Computed values

- KCsGe2Br6 (#6): r2SCAN+D3(BJ) (remark: doubtful) harmonic average of the effective mass of holes over crystal directions 2.579 m_e
- 2H-SiC, +1.2% biaxial strain in the (10-10) plane: AM05 electron effective mass m* 0.36 m_e [experimental value: unstrained SiC (α, wurtzite, P63mc): electron mass = 0.6 m_e]
- Hf2GeO6 (#164): DFT (r2SCAN) V/N 10 A^3/atom
- Pd3Mg3As4 (#215), on the lattice of Mg3Cu3As4: DFT-PBE density of states within about 0.2 eV of the Fermi energy 0.545 states/eV per atom
- Al3Pd4Ge (#146): DFT-PBE V/N 15 A^3/atom
- InAl5N6 (#12): PET-MAD-S 1.6 (machine-learned potential) V/N 9 A^3/atom
- AlInGaScO6 (#8), +1.6% uniaxial strain along [010], other dimensions held: DFT-PBE computed electronic band gap 2.9 eV
- rock-salt YN: DFT-PBEsol arithmetic mean of the Voigt and Reuss shear moduli 128.9 GPa, Young's modulus (Voigt–Reuss–Hill average) 309.0 GPa, elastic stiffness constant C11 348.5 GPa, elastic stiffness constant C12 82.30 GPa, elastic stiffness constant C44 126.1 GPa
- In7Sb (#187): PBE+D3 (remark: doubtful: it includes the strain energy of another functional's geometry) formation energy 0.0 eV per atom
- ZnMg5O6 (#65): DFT-PBEsol harmonic average of the effective mass of holes over crystal directions 0.823 m_e
- Cs2AlGaS4 (C2), +2.4% biaxial strain in the (001) plane, other dimensions held: rev-vdW-DF2 strain energy Es 3.205 meV/atom, mean biaxial stress (tension positive) 0.727 GPa
- SnGe7 (R3), +2.4% biaxial strain in the (0001) plane: SCAN density of states within about 0.2 eV of the Fermi energy 0.281 states/eV per atom
- VNi2Si (#25): DFT-PBE formation energy -0.3 eV per atom
- Na6SbBi (P-6m2), on the lattice of Na6AsBi: HSEsol computed direct band gap 0.730 eV
- Mo3WO12 (#6), +2.4% biaxial strain in the (001) plane: r2SCAN+rVV10 V/N 13 A^3/atom
- Zn3HgS2Te2 (#156), -1% biaxial strain in the (0001) plane: DFT-PBEsol strain energy Es 1.848 meV/atom, mean biaxial stress (tension positive) -1.083 GPa